First-principles data

At the r2SCAN+rVV10 with HSE06 band edges level, a Pt3Sn (111)/layered boron nitride-type BN (0001) stack shows a Schottky barrier height for electrons of 3.76 eV.
At the r2SCAN+rVV10 level, ScAlO3 (110) covered by Zr3O (0001) shows a d_min (film–substrate) of 2.03 Å and an interface dipole Δ of 0.36 eV.
At the r²SCAN level, a-HfO2 with a crystalline Nb3Pd metal gate (remark: a learned potential made the glass) shows a workfunction of the detached gate metal of 4.231 eV and a work per unit area to separate the interface without relaxation of 2.954 J/m^2.
At the r2SCAN+rVV10 level, Ge2Sb2Te5 (0001) covered by MoC (10-11) shows a d_min (film–substrate) of 2.75 Å and an interface dipole Δ of -0.18 eV.
According to r2SCAN+rVV10, TiTc (100) covered by Os (10-10) has a work of separation of 5.91 J/m^2, a d_min (film–substrate) of 2.36 Å and a contact potential difference V_CPD of 0.87 eV.
At the r²SCAN level, AuSn on Si(110) shows an interface energy per unit area of 0.69 J/m^2.
According to a dielectric-dependent hybrid + SOC, the Sr0.5Ba0.5HfO3/Ca0.5Ba0.5ZrO3 heterojunction grown on Ba0.5Pb0.5Zr0.5Ti0.5O3(001) has a band offset VBM(Ba0.5Sr0.5HfO3) − VBM(Ba0.5Ca0.5ZrO3) of 0.021 eV, a calculated band gap of Sr0.5Ba0.5HfO3 of 6.008 eV and a calculated band gap of Ca0.5Ba0.5ZrO3 of 5.551 eV.
At the r2SCAN+rVV10 with HSE06 band edges level, Al2TiO5 (010) on a SnS2 (0001) substrate shows a band offset VBM(Al2TiO5) − VBM(SnS2) of -1.57 eV and a band offset CBM(Al2TiO5) − CBM(SnS2) of 0.87 eV.
At the r2SCAN+rVV10 level, CaZn2P2 (0001) covered by PdTe2 (0001) shows a d_min (film–substrate) of 2.72 Å and an interface dipole Δ of 0.12 eV.
At the HSE06 + SOC level, the GaN/Ga0.4375Al0.5625N heterojunction grown on GaN(10−10) (remark: this method failed a lab check: barrier for holes) shows a band offset VBM(GaN) − VBM(Al0.5625Ga0.4375N) of 0.341 eV.
According to r2SCAN with HSE06 band edges, Cr3Ge on β-Ga2O3 (100) (remark: this method failed its lab check) has a Schottky barrier height for electrons of 0.46 eV and a Schottky barrier height for holes of 3.73 eV.
According to HSE06 + SOC, the Cd0.4375Zn0.5625S/Ge heterojunction grown on Ge(110) has a band offset VBM(Zn0.5625Cd0.4375S) − VBM(Ge) of -2.023 eV, a calculated band gap of Cd0.4375Zn0.5625S of 2.558 eV and a calculated band gap of Ge of 0.716 eV.